Calculated properties

orthorhombic CuAgC₄N₆ [#38], 2/2 superlattice | r²SCAN+D3(BJ) (remark: doubtful) | mh* (harmonic average over directions): 6.706 m0
monoclinic Cd₂Mg₄S₂Te₃Se [#8] | GLLB-SC | mh* (harmonic average over directions): 0.425 m0
monoclinic K₂ZrTiO₆ [#8], 1/1 superlattice | DFT-PBEsol (remark: doubtful) | mh* (harmonic average over directions): 4.170 m0
tetragonal KNaTe [#129] | DFT-r2SCAN (remark: doubtful) | mh* (harmonic average over directions): 0.807 m0